Calculated properties

When MgAgAu2 (space group Pmmn) is calculated with r2SCAN meta-GGA, the minimum Ag–Au interatomic distance is 2.87 angstrom and the minimum Mg–Au interatomic distance is 2.87 angstrom.